Computed values

r2SCAN+rVV10 gives C₁₆H₁₀CrO₆S in P2₁/m a dNN(H–C) of 1.08 Å, a dNN(C–O) of 1.15 Å, a closest C–C contact distance of 1.38 Å, a dNN(C–S) of 1.72 Å and a dNN(Cr–C) of 1.85 Å.